[DFT-r2SCAN] NiPt2V [I4/mmm, no. 139]: formation enthalpy = -0.49 eV per atom
[r²SCAN+rVV10] CaLi3N3V [C2/m, no. 12]: formation enthalpy = -1.06 eV per atom
[r²SCAN+rVV10] BH4Li [P4_2/nmc, no. 137]: formation enthalpy = -0.35 eV per atom [expt.: BH4Li (Pnma): formation enthalpy = -185 kJ/mol, or -0.32 eV/atom]
[DFT-r2SCAN] Cs2CrMoS4 [C2]: formation enthalpy = -1.08 eV per atom